DFT results

AlF adsorbed on the Al-terminated Al3Ti(110) surface; rev-vdW-DF2 (remark: this method missed its lab check on binding energies); adsorption Gibbs free energy ΔG_ads(T, p) at T = 200 °C and p = 10 Pa, harmonic approximation -0.72 eV; adsorption Gibbs free energy ΔG_ads(T, p) at T = 300 °C and p = 10 Pa, harmonic approximation -0.50 eV; adsorption Gibbs free energy ΔG_ads(T, p) at T = 400 °C and p = 10 Pa, harmonic approximation -0.28 eV
a free-standing (112) film of 8 cation layers cut from tetragonal (P42/nmc) ZrO2, indexed on a 3.6 × 3.6 × 5.2 Å cell, with 1 NH3 taken up on each face per 37 Å² cell; r²SCAN+rVV10 (remark: not checked against measurements; it may have no barrier to the lower form; sensitive to the arrangement of H; only metastable); cation Bader charge averaged over cation layer 7 (layer 1 at the face with the higher vacuum level) 2.67 e; cation Bader charge averaged over cation layer 8 (layer 1 at the face with the higher vacuum level) 2.63 e